Computed values

We ran HSE06 on r2SCAN+rVV10 geometries on polar o-ZrO2 co-doped on the cation sublattice with Al (6.25%) and Ta (6.25%) (stress-free, one quasi-random Zr28Al2Ta2O64 cell, lowest unconstrained path found for polarization reversal in 32 formula units) (remark: not checked against measurements; the saddle is unconfirmed) and found that its switching barrier E_b is 6.9 meV per formula unit.
We ran optB88-vdW//rev-vdW-DF2 on H atom transfer from adsorbed CH3CH to the Si-terminated TaSi2(10-12) surface, leaving CH2CH* (remark: the same calculation in rev-vdW-DF2 missed its lab check) and found that its E_TS − E_IS, with the adsorbed reactant as initial state is 0.72 eV.
When Na on Si's site in 4H-SiC (P63mc) (4H polytype, quasi-cubic (k) Si site, neutral, 3 unpaired electrons, 1e20 defects/cm³, averaged over directions) is calculated with HSE06 (partly with r2SCAN force constants) + T-matrix and Boltzmann transport (remark: the same calculation in r2SCAN missed its lab check; leaves out scattering by the defect's spin or reorientation; the change in the bonds probably reaches beyond the atoms calculated; from a small supercell, whose images affect the defect strongly), the κ_lat at 300 K with the defects modeled as pure mass disorder is 459 W m-1 K-1 and the κ_lat at 300 K with the defect modeled as a pure force-constant perturbation is 180 W m-1 K-1.
When N atom transfer from adsorbed CH2N to the Si-terminated Mo5Si3(110) surface, leaving CH2* is calculated with harmonic transition-state theory on rev-vdW-DF2 (remark: this method missed its lab check on barriers), the log10 k_fwd (s⁻¹) at 200 °C is -1.6, the log10 k_fwd (s⁻¹) at 300 °C is 1.0, the log10 k_fwd (s⁻¹) at 400 °C is 2.8 and the common logarithm of the rate constant of the back reaction in s⁻¹ per site, at 300 °C and unit coverages is -0.6.
When wurtzite AlN with Mg on 12.5% of the cation sites and compensating vacancies on 4.17% of the N sites (stress-free, one quasi-random Al42Mg6N46 cell) is calculated with HSE06 (remark: not checked against measurements), the unit-cell edge length a is 3.149 angstrom and the lattice constant c is 5.001 angstrom.
When N-site As at the (11-20) prism-plane stacking fault in AlN (P63mc) (with a shift of 1/2[1-101], charge 0) is calculated with r²SCAN, the net atomic charge of As from Bader analysis, site nearest the fault plane is -2.29 e, the nearest-neighbour distance of As at the site closest to the fault plane is 2.228 angstrom, the Bader charge of As far from the fault is -2.31 e, the As nearest-neighbour distance far from the fault plane is 2.231 angstrom and the relaxation volume far from the fault is 17.8 Å^3.
When the gas-phase dissociative electron attachment e⁻ + iPrOH → OiPr⁻ + H (parent molecule: isopropanol) is calculated with r2SCAN-D4//ωB97X-D3(BJ) (remark: not checked against measurements), the thermochemical threshold E_th(0 K) is 2.55 eV.
We ran optB88-vdW//rev-vdW-DF2 on PO(ads) → O(ads) + P(ads) on γ-TiAl(110) (Al-terminated) (remark: not checked against measurements) and found that its reaction energy with each species adsorbed separately is -1.99 eV.